Computed values

With HSE06-D3(BJ)//r2SCAN+rVV10, we obtain for the reaction O-Sn(NMe2)3* + H → O-Sn(NMe2)2* + HNMe2 (ligand's removal by a hydrogen atom; following O-H* + Sn(NMe2)4 → O-Sn(NMe2)3* + HNMe2; the grafted Sn is bonded to one O of the surface) on alpha-cristobalite SiO₂ (101) surface, single silanol coverage 4.9 /nm² (1.63 nm² supercell) (remark: not checked against measurements; a barrierless path may exist; a lower path may exist; the surface has already gained unpaired spins) an activation barrier (from the adsorbed state) of 0.88 eV and an overall barrier (largest rise from any state to a later one, desorption included) of 0.90 eV.